Simulation summary

## BaTa3O8 in #11
DFT (PBEsol) results
mean radius of the first coordination shell around the tantalum site: 1.879 angstrom

## C5H8Cl8Ta2O5 in P21/c
r2SCAN+D3(BJ) results
mean radius of the first coordination shell around the tantalum site: 2.223 angstrom

## Y2TaMoCSi2 in #8
r2SCAN meta-GGA results
mean radius of the first coordination shell around the tantalum site: 2.062 angstrom

## Nb4W2Ta3 in P-3m1
r2SCAN meta-GGA results
remark: doubtful: the result may have an error that comes from the set-up or the analysis
mean radius of the first coordination shell around the tantalum site: 2.975 angstrom

## NbTa4PtAl2 in Pm, on the lattice of NbMo4PtAl2
r2SCAN meta-GGA results
remark: doubtful: the result may have an error that comes from the set-up or the analysis
mean radius of the first coordination shell around the tantalum site: 2.759 angstrom